We ran LDA on tetragonal SrCaHgGe (No. 119) (remark: doubtful: it includes the strain energy of another functional's geometry) and found that its ΔH_mix relative to Sr₂HgGe (Fm-3m) and Ca₂HgGe (Fm-3m) is 11.88 meV per atom.